At the GGA-PBE level, ZrSc2N3 [Immm] (remark: doubtful: it includes the strain energy of another functional's geometry) shows an enthalpy of mixing ΔH_mix from the Fm3̄m end members ZrN and ScN of -47.47 meV/atom.